CHGNet 0.3.0 (machine-learned potential) run on molybdic anhydride (MoO3) (P4/nmm) finished: bulk modulus = 95 GPa
DFT-LDA run on gallium monoarsenide (GaAs), (110) face, 10.0 Å thick layer finished: electron affinity = 4.3 eV; vs measured: electron affinity 4.07 eV (single crystal, (110) face, photoelectric threshold minus gap)
r2SCAN meta-GGA run on CoNiB (Ima2), (010) surface, 7.4 Å film finished: calculated band gap = 0.0 eV
DFT (PBE) run on InSc5Y2N8 (Cmmm) (remark: doubtful: it includes the strain energy of another functional's geometry) finished: formation energy = -1.5 eV per atom
DFT (PBE) run on ZnWO4, (001) film, about 7 Å thick finished: electron affinity = 5.4 eV
SevenNet-l3i5 (machine-learned potential) run on Cu3Au-type Pt3Cd, (111) face, 4.6 Å thick layer finished: surface energy = 1.3 J/m²
HSE06 hybrid DFT run on GeSb2Se4 (R3m) (remark: doubtful) finished: calculated smallest direct gap = 0.353 eV
DFT (PBE) run on ordered NiGe0.25Si0.75 (R3), substitutional Ag on the Ni site (Ag_Ni) (next to 1 Ge, 6 Ni and 6 Si), 1 out of 16 finished: density of states within about 0.4 eV of the Fermi level = 0.439 states/eV per atom
SevenNet-0 (machine-learned potential) run on CrTiB4 (P6/mmm), substitutional Mg on the Ti site (Mg_Ti), 1 out of 4 finished: substitution energy = 2.3 eV
DFT (PBEsol) run on BaNaP6 (Cm), Ta substituting for Na, 1 in 4 (remark: doubtful: it includes the strain energy of another functional's geometry) finished: substitution energy = 1.5 eV
DFT (PBE) run on Sn4Cu3Au (P-3m1), (10-10) face, 10.8 Å thick layer (remark: doubtful: it includes the strain energy of another functional's geometry) finished: surface energy = 0.7 J/m²
DFT (PBE) run on GeBi2Te4, substitutional Cd on the Bi site (Cd_Bi) in a sheet, +1% in-plane biaxial strain, 1 in 8 substituted (remark: doubtful) finished: net spin moment of the cell = 0.956 μB